Simulation summary

Q: What does HSE06 give for the Pt(Zn) defect in MgZnO₂ [Pmc2₁] (ordered alloy) (remark: a charge may not be stable)?
A: The lowest stable charge is -2 e.

Q: What does G0W0@ωB97X-D3(BJ)//ωB97X-D3(BJ) give for gaseous AlCl2(OSiMe3) (name: dichloro(trimethylsiloxo)aluminium)?
A: The binding energy of occupied level 1 (counted from the highest, with levels of like energy grouped) is 10.8 eV.

Task: estimate the HSE06-D3(BJ)//r2SCAN+rVV10 result for the etch step (*Ge)3GeF + HF(g) + NH3(g) → (*Ge)2GeF2 + *GeH + NH3(g) (HF breaking the Ge-Ge back bond, with NH3 as the proton's relay) on Ge(111) with a single hydrogen atom chemisorbed on each first-layer germanium atom (periodic slab with a lateral area of 1.25 nm²) (remark: its k-points omit Γ, so the gap may be too wide).
Answer: calculated gap of the thin slab with its surface states (before the step) 1.82 eV, highest occupied level of the slab (before the step, relative to vacuum) -5.17 eV, lowest unoccupied level of the slab (before the step, relative to vacuum) -3.36 eV, calculated gap of the thin slab with its surface states (after the step, with any gaseous product gone) 1.89 eV, highest occupied level of the slab (after the step, with any gaseous product gone, relative to vacuum) -5.38 eV and lowest unoccupied level of the slab (after the step, with any gaseous product gone, relative to vacuum) -3.49 eV

Task: estimate the RPBE result for bulk diffusion of zirconium in bcc molybdenum (remark: the same calculation in r2SCAN missed its lab check).
Answer: activation energy including any defect formation 3.89 eV

Q: What does r2SCAN+rVV10 give for rock salt GaN with P on 4.17% of the anion sites (σ = 0, Ga₄₈P₂N₄₆ supercell)?
A: The mean Bader charge of Ga is 1.66 e, the mean Bader charge of N is -1.69 e and the mean Bader charge of P is -1.05 e.

Q: What does r2SCAN+rVV10 on r2SCAN geometries give for one impact of a neutral 50 eV Ar atom on rearranged form of amorphous SiO2 with F (incident along the normal, on a line that passes 0.81 Å from F at the top and 1.47 Å from Si 1.3 Å below the top, slab at 0 K, at the moment of the greatest force on the projectile) (remark: not checked against measurements; one trajectory, not a mean; a learned potential made the glass)?
A: The potential energy (relative to the slab at rest and the projectile far away) is 13.82 eV.

Q: What does LAK on r2SCAN geometries give for a Ga atom (bonded to 5 O at 1.88 to 2.00 Å) (the lower in coupling of 2 such) in Ga₂O₃ with an amorphous structure (defect-free, melt-quenched sample 5) (remark: such values missed their lab check; a learned potential made the glass)?
A: The quadrupole coupling C_Q of ⁷¹Ga is 19.6 MHz.

Task: estimate the PBEsol (partly with r2SCAN force constants) + T-matrix and Boltzmann transport result for the Asᵢ defect in 4H-silicon carbide [P6₃mc] (4H phase, defects with charge +5, ignoring phonon scattering by free carriers, mean over crystal directions) (remark: the same calculation in r2SCAN missed its lab check on dopants that give free carriers; the defect's scattering is probably a little low; from a small supercell, whose images affect the defect strongly).
Answer: threshold defect concentration (lowering the lattice thermal conductivity at 300 K by 10%) 2.9e+18 cm⁻³ and threshold defect concentration (lowering the lattice thermal conductivity at 300 K by 50%) 4.3e+19 cm⁻³

Task: estimate the DD-r2SCAN result for Mg on Si's site next to Ti on Si's site in β-Si3N4 [P63/m] (in its lowest form at each charge) (remark: not checked against measurements).
Answer: lowest principal value of the elastic dipole (positive if it expands the crystal) (charge -2, Fermi level at the valence band top) 21.7 eV, middle principal value of the elastic dipole (positive if it expands the crystal) (charge -2, Fermi level at the valence band top) 25.7 eV and highest principal value of the elastic dipole (positive if it expands the crystal) (charge -2, Fermi level at the valence band top) 37.6 eV

Q: What does r2SCAN+rVV10 give for the band of the Ge-Si stretch of SiH bonded to two Cl and Ge (one mode per cell) at the reacting site after the step SiH2Cl2(g) → SiHCl2* + H* (at two bonded surface atoms (bare Ge and bare Ge)) on Si(110) with adsorbed H covering the rest of the surface (lateral cell size 1.3 nm²) (remark: the product may have lower forms)?
A: The harmonic wavenumber is 331 cm-1 and the harmonic wavenumber with D in place of H is 319 cm-1.

Q: What does r2SCAN with HSE06 band edges give for the Se(N) defect in YAl₃N₄ [Cm] (chemically ordered alloy, host site 2a with 4-fold Al coordination, d_avg = 2.02 Å, in the growth limit that most favors the defect, μ_Se = -3.08 eV and μ_N = -2.89 eV vs. the elements) (remark: the host itself is unstable; the chemical potentials are unsure; not converged with the cell's size; not checked against measurements)?
A: The formation energy with Fermi level at valence band top (charge +1) is -2.17 eV and the formation energy with Fermi level in mid gap is -0.31 eV.

Q: What does PBEsol give for the band of the torsion of NH2 bonded to Al (mixed with the wag of NH2 bonded to Al; one mode per cell) at the reacting site after the step N-H* + N-Hf(NH2)3* → (N)2Hf(NH2)2* + NH3 (earlier: HfCl4 binds at N-H and loses Cl as HCl, then NH3 replaces the grafted group's Cl with NH2, releasing HCl (three times)) on AlN(10-10) with 1 ML NH₂ atop surface Al and 1 ML H atop surface N (one per site) (lateral cell size 0.9 nm²) (remark: not checked against measurements; the product may have lower forms; less sure, as it couples to atoms that were held)?
A: The infrared intensity (per cell, field normal to the surface) is 0.0 km/mol.

Q: What does r2SCAN give for an In atom (bonded to 6 O; 3.97 Å from the defect) at an O vacancy (charge +2; the missing O was bonded to 2 In and 2 Ga; nearest metals Ga at 2.2 Å, In at 2.4 Å, In at 2.5 Å, Ga at 3.0 Å and Ga at 3.3 Å) in amorphous In-Ga-Zn oxide (In:Ga:Zn = 2:3:1) (remark: such values missed their lab check, which had only other elements; a learned potential made the glass)?
A: The quadrupole coupling C_Q of ¹¹⁵In is -219 MHz and the field-gradient asymmetry η is 0.18.

Task: estimate the ωB97M-V/C-PCM//B3LYP-D4 result for F⁻-induced Si–N bond scission in SiF₃-N(SiH₃)₂ (a cluster representing silicon nitride) in water (associative pathway, 2 additional explicit waters, etchant concentration 1 mol/L) (remark: this method missed its lab check).
Answer: Gibbs energy of the product complex relative to the separated reactants (25 °C) -74.5 kJ/mol

Task: estimate the HSE06 result for C on O's site next to Ta on Hf's site in monoclinic HfO2 [P21/c] (in its lowest form at each charge) (remark: not checked against measurements).
Answer: transition level above valence band (-1/-2) 5.53 eV, pressure coefficient of the transition level's height above the valence band (-1/-2) 21 meV/GPa and pressure coefficient of the transition level's depth below the conduction band (-1/-2) -21 meV/GPa

Q: What does a mean-field microkinetic model on r2SCAN+rVV10//rev-vdW-DF2 (worse than guessing on published processes) give for thermal ALD of ZrAl3 on Al-terminated D023-ZrAl3(110) from Zr(CH3O)(MeCp)2(CH3), then AlH3(N(CH3)3) (doses: 10 Pa for 2 s then 100 Pa for 10 s, with 5 s purges) (remark: this model missed its lab check; the model has no sink for the precursor's carbon, so any that stays limits growth; the cycles deposit an excess of the co-reactant's metal, with solid Al2O3 favoured; the co-reactant alone keeps depositing its own metal)?
A: The net Al growth per cycle (200 °C) is 99000 atoms/nm², the net Zr growth per cycle (200 °C) is 0.00 atoms/nm², the net Al growth per cycle (300 °C) is 3.3e+06 atoms/nm², the net Zr growth per cycle (300 °C) is 0.00 atoms/nm², the net Al growth per cycle (400 °C) is 1e+07 atoms/nm² and the net Zr growth per cycle (400 °C) is 0.00 atoms/nm².